Simulation summary

Compound & Space group & System & Theory & Remark & Result \\
\hline
NiAg2F4 & P21/c & - & r2SCAN & - & maximum atomic magnetic moment μ_max 1.70 μB; saturation magnetisation μ_0M_s 0.00 T; E(lowest non-FM order) − E(FM) -35 meV per magnetic atom \\
MgHgZn2Se4 & I-42m & - & r2SCANh & - & theoretical lowest direct bandgap 2.01 eV; mass density 5.56 g/cm3; energy above the lowest-energy combination of other phases 17 meV atom⁻¹ \\
Au2Zr & I4/mmm & (110) facet & r2SCAN & - & work function φ 4.4 eV \\
Ru2W & I41/amd & - & r2SCAN & - & average volume per atom 14 Å3/atom \\
GaNi2Y & Pnma & (101) facet, spin-paired calculation & r2SCAN+rVV10 & - & surface energy σ 1.6 J/m² \\
Cu2MgSiSeS3 & Pmn21 & - & r2SCAN & - & total magnetic moment per atom 0.0 μ_B/atom \\
NiUO4 & Imma & - & r2SCAN+U+rVV10 & - & maximum atomic magnetic moment μ_max 1.68 μB; saturation magnetisation μ_0M_s 0.00 T; E(lowest non-FM order) − E(FM) -3 meV per magnetic atom \\
RhRu5 & Cm & dilute Cu impurity & r2SCAN & - & Cu–vacancy binding energy 0.17 eV \\
Al3Nb2 & I4/mmm & - & r2SCAN & the magnetic order is undecided & total magnetic moment per atom 0.1 μ_B/atom \\
LiAg2Al & Fm-3m & - & r2SCAN+rVV10 & - & K_0 86 GPa \\
Sn3In8Sr3 & Immm & - & r2SCAN+rVV10 & - & particle elongation (Gibbs–Wulff construction) 1.04; flatness of the equilibrium crystal habit 1.01; largest {hkl} Wulff area fraction 38 %; ⟨γ⟩_Wulff 0.61 J/m²; 5 nm particle formation energy -0.259 eV atom⁻¹; sphericity Ψ of the equilibrium particle shape 0.95 \\
Al4GeSb2Se & I-42m & (102) surface & r2SCAN+rVV10 & - & surface energy σ 0.8 J/m² \\